Calculated properties

[r²SCAN+rVV10] pristine NiAl(110), reaction HfCp(NMe2)3 → C11H22HfN3* + H* (by C-H scission; HfCp(NMe2)3 = (cyclopentadienyl)tris(dimethylamido)hafnium), 0.92 nm² supercell: QTAIM charge of the reacting Ni atom at the transition state = -1.24 e, QTAIM charge of the reacting C atom at the transition state = -0.35 e, QTAIM charge of the reacting H atom at the transition state = -0.17 e